Computed values

[r2SCAN + transition-state theory with r2SCAN vibrations] Ru2Si (Pnma), Ru excess of 0.2 at.% (remark: this method missed its lab check on diffusion in compounds; a lower path may exist): Arrhenius activation energy at 300 °C of the net-transport (not tracer) diffusivity of Si (along a) = 4.64 eV, log10 of the net-transport (not tracer) diffusivity of Si in cm²/s at 100 °C (along a) = -59.9, log10 of the net-transport (not tracer) diffusivity of Si in cm²/s at 300 °C (along a) = -38.5, log10 of the net-transport (not tracer) diffusivity of Si in cm²/s at 400 °C (along a) = -32.5, prefactor of the net-transport (not tracer) diffusivity of Si (along a) = 200 cm²/s, activation volume of the net-transport (not tracer) diffusivity of Si (along a) = 0.53 atomic volumes
[RPBE + transition-state theory with r2SCAN vibrations] nickel disilicide (Fm-3m), at stoichiometry (remark: the same calculation in r2SCAN missed its lab check on diffusion in compounds; which defect holds an off-stoichiometry is unsure; leaves out a mechanism that could be faster): Arrhenius activation energy at 300 °C of the net-transport (not tracer) diffusivity of Si = 1.89 eV, log10 of the net-transport (not tracer) diffusivity of Si in cm²/s at 100 °C = -27.1, log10 of the net-transport (not tracer) diffusivity of Si in cm²/s at 300 °C = -18.1, log10 of the net-transport (not tracer) diffusivity of Si in cm²/s at 400 °C = -15.6
[RPBE + transition-state theory with r2SCAN vibrations] diplatinum silicide (I4/mmm), at stoichiometry (remark: the same calculation in r2SCAN missed its lab check on diffusion in compounds; a lower path may exist): Arrhenius activation energy at 300 °C of the net-transport (not tracer) diffusivity of Si (along c) = 3.34 eV, log10 of the net-transport (not tracer) diffusivity of Si in cm²/s at 100 °C (along c) = -45.8, log10 of the net-transport (not tracer) diffusivity of Si in cm²/s at 300 °C (along c) = -30.1, log10 of the net-transport (not tracer) diffusivity of Si in cm²/s at 400 °C (along c) = -25.7
[RPBE + transition-state theory with r2SCAN vibrations] tantalum disilicide (P6_222), Si excess of 0.2 at.% (remark: the same calculation in r2SCAN missed its lab check on diffusion in compounds; a lower path may exist): Arrhenius activation energy at 300 °C of the net-transport (not tracer) diffusivity of Si (along c) = 3.47 eV, log10 of the net-transport (not tracer) diffusivity of Si in cm²/s at 100 °C (along c) = -46.9, log10 of the net-transport (not tracer) diffusivity of Si in cm²/s at 300 °C (along c) = -30.6, log10 of the net-transport (not tracer) diffusivity of Si in cm²/s at 400 °C (along c) = -26.1
[r2SCAN + transition-state theory with r2SCAN vibrations] pentamolybdenum trisilicide (I4/mcm), Si excess of 0.2 at.% (remark: this method missed its lab check on diffusion in compounds; a lower path may exist): Arrhenius activation energy at 300 °C of the net-transport (not tracer) diffusivity of Si (along c) = 3.57 eV, log10 of the net-transport (not tracer) diffusivity of Si in cm²/s at 100 °C (along c) = -47.1, log10 of the net-transport (not tracer) diffusivity of Si in cm²/s at 300 °C (along c) = -30.3, log10 of the net-transport (not tracer) diffusivity of Si in cm²/s at 400 °C (along c) = -25.7, prefactor of the net-transport (not tracer) diffusivity of Si (along c) = 10 cm²/s, activation volume of the net-transport (not tracer) diffusivity of Si (along c) = 0.70 atomic volumes
[PBEsol + transition-state theory with r2SCAN vibrations] yttrium monosilicide (Cmcm), Si excess of 0.2 at.% (remark: the same calculation in r2SCAN missed its lab check on diffusion in compounds; a lower path may exist): Arrhenius activation energy at 300 °C of the net-transport (not tracer) diffusivity of Si (along b) = 2.46 eV, log10 of the net-transport (not tracer) diffusivity of Si in cm²/s at 100 °C (along b) = -37.9, log10 of the net-transport (not tracer) diffusivity of Si in cm²/s at 300 °C (along b) = -26.6, log10 of the net-transport (not tracer) diffusivity of Si in cm²/s at 400 °C (along b) = -23.3
[r2SCAN + transition-state theory with r2SCAN vibrations] cobalt monosilicide (P2_13), Si excess of 0.2 at.% (remark: this method missed its lab check on diffusion in compounds; a lower path may exist): Arrhenius activation energy at 300 °C of the net-transport (not tracer) diffusivity of Si = 3.56 eV, activation volume of the net-transport (not tracer) diffusivity of Si = 2.04 atomic volumes
[PBEsol + transition-state theory with r2SCAN vibrations] Zr2Si (I4/mcm), stoichiometric crystal (remark: the same calculation in r2SCAN missed its lab check on diffusion in compounds; a lower path may exist): Arrhenius activation energy at 300 °C of the net-transport (not tracer) diffusivity of Si (in the basal plane) = 5.29 eV, log10 of the net-transport (not tracer) diffusivity of Si in cm²/s at 100 °C (in the basal plane) = -70.9, log10 of the net-transport (not tracer) diffusivity of Si in cm²/s at 300 °C (in the basal plane) = -46.0, log10 of the net-transport (not tracer) diffusivity of Si in cm²/s at 400 °C (in the basal plane) = -39.1
[r2SCAN + transition-state theory with r2SCAN vibrations] calcium monosilicide (Cmcm), Ca excess of 0.2 at.% (remark: this method missed its lab check on diffusion in compounds; a lower path may exist; uses lower magnetic states in which it wasn't relaxed): Arrhenius activation energy at 300 °C of the net-transport (not tracer) diffusivity of Si (along b) = 2.62 eV, log10 of the net-transport (not tracer) diffusivity of Si in cm²/s at 100 °C (along b) = -40.8, log10 of the net-transport (not tracer) diffusivity of Si in cm²/s at 300 °C (along b) = -27.6, log10 of the net-transport (not tracer) diffusivity of Si in cm²/s at 400 °C (along b) = -24.3, prefactor of the net-transport (not tracer) diffusivity of Si (along b) = 2e-05 cm²/s, activation volume of the net-transport (not tracer) diffusivity of Si (along b) = 0.41 atomic volumes
[RPBE + transition-state theory with r2SCAN vibrations] Rh2Si (Pnma), Rh excess of 0.2 at.% (remark: the same calculation in r2SCAN missed its lab check on diffusion in compounds; a lower path may exist): Arrhenius activation energy at 300 °C of the net-transport (not tracer) diffusivity of Si (along c) = 3.09 eV, log10 of the net-transport (not tracer) diffusivity of Si in cm²/s at 100 °C (along c) = -44.0, log10 of the net-transport (not tracer) diffusivity of Si in cm²/s at 300 °C (along c) = -29.7, log10 of the net-transport (not tracer) diffusivity of Si in cm²/s at 400 °C (along c) = -25.6
[PBEsol + transition-state theory with r2SCAN vibrations] rhodium monosilicide (Pnma), at stoichiometry (remark: the same calculation in r2SCAN missed its lab check on diffusion in compounds; a lower path may exist): Arrhenius activation energy at 300 °C of the net-transport (not tracer) diffusivity of Si (along a) = 3.97 eV, log10 of the net-transport (not tracer) diffusivity of Si in cm²/s at 100 °C (along a) = -54.2, log10 of the net-transport (not tracer) diffusivity of Si in cm²/s at 300 °C (along a) = -35.5, log10 of the net-transport (not tracer) diffusivity of Si in cm²/s at 400 °C (along a) = -30.3
[PBEsol + transition-state theory with r2SCAN vibrations] niobium disilicide (P6_222), Nb excess of 0.2 at.% (remark: the same calculation in r2SCAN missed its lab check on diffusion in compounds; a lower path may exist): Arrhenius activation energy at 300 °C of the net-transport (not tracer) diffusivity of Si (in the basal plane) = 1.92 eV, log10 of the net-transport (not tracer) diffusivity of Si in cm²/s at 100 °C (in the basal plane) = -29.0, log10 of the net-transport (not tracer) diffusivity of Si in cm²/s at 300 °C (in the basal plane) = -19.9, log10 of the net-transport (not tracer) diffusivity of Si in cm²/s at 400 °C (in the basal plane) = -17.4
[PBEsol + transition-state theory with r2SCAN vibrations] dinickel silicide (Pnma), Si excess of 0.2 at.% (remark: the same calculation in r2SCAN missed its lab check on diffusion in compounds; a lower path may exist): Arrhenius activation energy at 300 °C of the net-transport (not tracer) diffusivity of Si (along a) = 1.32 eV, log10 of the net-transport (not tracer) diffusivity of Si in cm²/s at 100 °C (along a) = -23.8, log10 of the net-transport (not tracer) diffusivity of Si in cm²/s at 300 °C (along a) = -17.3, log10 of the net-transport (not tracer) diffusivity of Si in cm²/s at 400 °C (along a) = -15.6
[PBEsol + transition-state theory with r2SCAN vibrations] lutetium monosilicide (Cmcm), Lu excess of 0.2 at.% (remark: the same calculation in r2SCAN missed its lab check on diffusion in compounds; a lower path may exist): Arrhenius activation energy at 300 °C of the net-transport (not tracer) diffusivity of Si (along c) = 1.26 eV, log10 of the net-transport (not tracer) diffusivity of Si in cm²/s at 100 °C (along c) = -19.7, log10 of the net-transport (not tracer) diffusivity of Si in cm²/s at 300 °C (along c) = -13.8, log10 of the net-transport (not tracer) diffusivity of Si in cm²/s at 400 °C (along c) = -12.1
[PBEsol + transition-state theory with r2SCAN vibrations] hafnium disilicide (Cmcm), Si excess of 0.2 at.% (remark: the same calculation in r2SCAN missed its lab check on diffusion in compounds; a lower path may exist): Arrhenius activation energy at 300 °C of the net-transport (not tracer) diffusivity of Si (along a) = 2.54 eV, log10 of the net-transport (not tracer) diffusivity of Si in cm²/s at 100 °C (along a) = -35.1, log10 of the net-transport (not tracer) diffusivity of Si in cm²/s at 300 °C (along a) = -23.1, log10 of the net-transport (not tracer) diffusivity of Si in cm²/s at 400 °C (along a) = -19.8